formula & space group & functional & net magnetization [Bohr magnetons per atom] \\
\hline
Fr$_2$MnI$_2$Cl$_4$ & I4/mmm, No. 139 & PBEsol+U & 0.3 \\
L21 MnPd$_2$In & - & LDA (VWN) & 1.0 \\
CrRh$_3$ & P6$_3$/mmc, No. 194 & r2SCAN+SOC & 0.4 \\
Fe$_2$CrCSn & P4/mmm, No. 123 & r2SCAN+SOC & 1.3 \\